Calculated properties

According to PET-OMat-S (machine-learned potential), Ti₃TaCoAl₅ intermetallic (space group P4mm) has a formation energy per atom of -0.41 eV atom⁻¹.